DFT results

Calculations on the (001) surface of SrPtSi (P213) (9.8 Å film) with DFT (PBE) yield a surface energy per unit area of 1.1 J/m². With DFT (PBEsol), we obtain for a (100) slab of manganese arsenide Mn2As (P4/nmm, #129) (d_slab = 5.3 Å) a surface energy per unit area of 1.7 J/m². Calculations on the (010) surface of Mg2Cu (Fddd) (8.9 Å film) with DFT (r2SCAN) yield a surface energy per unit area of 1.1 J/m². Calculations on a (001) slab of zirconium vanadium phosphide ZrVP (Pnma, #62) (d_slab = 7.8 Å) with PET-MAD-S 1.6 (machine-learned potential) yield a surface energy per unit area of 2.4 J/m². With DFT (PBEsol), we obtain for a (001) slab of tantalum tungsten silicide Ta2WSi6 (C222, #21) (d_slab = 13.0 Å) a surface energy per unit area of 2.5 J/m². With DFT (PBE), we obtain for a wurtzite CuCl(11-20) slab (d_slab = 3.8 Å) a surface energy per unit area of 0.0 J/m². Calculations on an ordered Sn2.5Ge0.5C2(11-20) slab (R3m, #160) (d_slab = 3.7 Å) with PET-MAD-S 1.6 (machine-learned potential) yield a surface energy per unit area of 0.9 J/m². Calculations on an anatase-type ZrO2(110) slab (I41/amd, #141) (d_slab = 7.1 Å) with DFT-LDA yield a surface energy per unit area of 1.9 J/m². Experimentally, ZrO2 (monoclinic, P21/c) has a mean surface energy of 3.4 J/m² (surface enthalpy, anhydrous surface, averaged over facets, calorimetry on nanoparticles). With DFT (PBEsol), we obtain for a Si4C(100) slab (I-4m2, #119) (d_slab = 3.5 Å) a surface energy per unit area of 1.0 J/m². Calculations on a (10-10) slab of Mn-Ir compound Mn3Ir (P63/mmc, #194) (d_slab = 8.8 Å) with revPBE (remark: doubtful: it includes the strain energy of another functional's geometry) yield a surface energy per unit area of 2.5 J/m². Calculations on the (11-20) surface of B2NP (R3m) (4.4 Å film) with revPBE (remark: doubtful: it includes the strain energy of another functional's geometry) yield a surface energy per unit area of 0.8 J/m². With MEAM (force field), we obtain for the (0001) surface of MnFe2Ni9 (P-3m1) (6.1 Å film) a surface energy per unit area of 1.8 J/m². With PET-OMAD-S (machine-learned potential), we obtain for a (100) slab of hafnium platinum germanide HfPtGe2 (Pmn21, #31) (d_slab = 5.8 Å) a surface energy per unit area of 1.5 J/m². Calculations on an ordered Mg0.5Cd0.5Se(11-20) slab (R3m, #160) (d_slab = 10.8 Å) with PBE+D3(BJ) (remark: doubtful: it includes the strain energy of another functional's geometry) yield a surface energy per unit area of 0.6 J/m². Calculations on a (100) slab of Ti-Mo compound TiMo (Cmmm, #65) (d_slab = 11.1 Å) with DFT-LDA (remark: doubtful: it includes the strain energy of another functional's geometry) yield a surface energy per unit area of 2.8 J/m². Calculations on a (100) slab of iron nickel silicide FeNiSi2 (P21, #4) (d_slab = 8.9 Å) with DFT (PBE) (remark: doubtful) yield a surface energy per unit area of 1.6 J/m². With PET-OMat-S (machine-learned potential), we obtain for the (110) surface of Ti2PdZn (P4mm) (6.8 Å film) a surface energy per unit area of 1.6 J/m². Calculations on the (11-20) surface of InAlNSb (R3m) (3.8 Å film) with PET-MAD-S 1.6 (machine-learned potential) yield a surface energy per unit area of 0.3 J/m². Calculations on a Nb2CO(10-10) slab (R-3m, #166) (d_slab = 3.7 Å) with DFT (PBE) yield a surface energy per unit area of 1.9 J/m². With SevenNet-l3i5 (machine-learned potential), we obtain for a rock-salt KCl(001) slab (Fm-3m, #225) (d_slab = 15.6 Å) a surface energy per unit area of 0.1 J/m². In the lab, the (001) surface of KCl (Fm-3m) shows a surface energy of 0.11 J/m² ((001) face, extrapolated to 0 K, cleavage or contact angle). Calculations on a (0001) slab of Hf-Ni compound HfNi3 (R-3m, #166) (d_slab = 12.7 Å) with DFT (r2SCAN) yield a surface energy per unit area of 2.4 J/m². Calculations on a (100) slab of zirconium nickel silicide ZrNiSi2 (Pmn21, #31) (d_slab = 3.8 Å) with optB86b-vdW (remark: doubtful: it includes the strain energy of another functional's geometry) yield a surface energy per unit area of 1.7 J/m². With PET-MAD-S 1.6 (machine-learned potential), we obtain for an ordered In0.5Ga0.5As0.5Sb0.5(100) slab (Pmm2, #25) (d_slab = 15.3 Å) a surface energy per unit area of 0.5 J/m². Calculations on the (110) surface of B2 CoFe (Pm-3m) (7.9 Å film) with DFT (PBEsol) yield a surface energy per unit area of 2.7 J/m². Calculations on the (110) surface of Co2PtCu (Pmmm) (4.2 Å film) with PET-OMat-S (machine-learned potential) yield a surface energy per unit area of 1.6 J/m². With DFT (PBEsol), we obtain for an ordered Cd0.5Zn0.5O(11-20) slab (R3m, #160) (d_slab = 5.0 Å) a surface energy per unit area of 0.8 J/m². Calculations on a wurtzite CdO(10-10) slab (d_slab = 6.3 Å) with MACE-MPA-0+D3(BJ) (machine-learned potential) yield a surface energy per unit area of 0.9 J/m². Measurements on CdO (Fm-3m) find a mean surface energy of 0.5 J/m² (rough surface enthalpy from heat of dissolution of powder, heat of solution calorimetry). With DFT (PBE), we obtain for a MoGeSi(110) slab (I4mm, #107) (d_slab = 11.6 Å) a surface energy per unit area of 1.9 J/m². With DFT (PBEsol), we obtain for a (001) slab of titanium molybdenum silicide Ti2MoSi6 (C222, #21) (d_slab = 19.4 Å) a surface energy per unit area of 2.2 J/m². Calculations on a Ga2CO(11-20) slab (R3m, #160) (d_slab = 4.9 Å) with MACE-MPA-0 (machine-learned potential) yield a surface energy per unit area of 0.9 J/m². Calculations on a Zn2SiO4(110) slab (I-42d, #122) (d_slab = 9.9 Å) with rigid-ion Morse (force field) yield a surface energy per unit area of 1.4 J/m². Calculations on the (001) surface of WMoC (P21/c) (12.1 Å film) with DFT (PBE) (remark: doubtful: it includes the strain energy of another functional's geometry) yield a surface energy per unit area of 3.1 J/m².